When hexagonal wurtzite Al0.67Sc0.33N with a cation-site Hf fraction of 2.08% and an anion-site C fraction of 2.08% (stress-free, one Al31Sc16HfCN47 SQS, homogeneous ferroelectric reversal along the path through the layered-hexagonal nonpolar reference) is calculated with PBEsol (remark: not checked against measurements), the polarization switching barrier is 49.6 meV per formula unit, the energy difference between the reversed and initial states at fixed dopant positions is 7.8 meV per formula unit and the ferroelectric polarization Ps along c, half of the total reversal 2P_s is 102.0 μC/cm².
When ferroelectric Pca21-phase Hf0.5Zr0.5O2 with uncompensated V_O (3.12% of O sites) (film orientation (111), biaxial strain +2%, one Hf16Zr16O62 SQS, switching path: uniform, via Pbcm, oxygen through the cation planes) is calculated with PBEsol (remark: not checked against measurements), the polarization switching barrier is 150.2 meV per formula unit, the energy difference between the reversed and initial states at fixed dopant positions is -2.3 meV per formula unit and the ferroelectric polarization Ps along c, half of the total reversal 2P_s is 68.4 μC/cm².
When Pca2₁ ZrO2 with 12.5% Sc on cation sites, compensated by vacancies on 3.12% of O sites ((001) film, εxx = εyy = -2%, single SQS cell (Zr28Sc4O62), lowest unconstrained switching pathway found, 32 f.u. switched) is calculated with r²SCAN (remark: not checked against measurements; the polar phase is strongly distorted; the path passes a structure below both polar states; its saddle is one of uniform reversal), the polarization switching barrier is 8.7 meV per formula unit.
When wurtzite GaN with Mg on 12.5% of the cation sites and Ge on 12.5% of the cation sites (stress-free, one quasi-random Ga36Mg6Ge6N48 cell, lowest unconstrained path found for polarization reversal in 48 formula units) is calculated with HSE06 on r2SCAN+rVV10 geometries (remark: not checked against measurements), the polarization switching barrier is 96.1 meV per formula unit.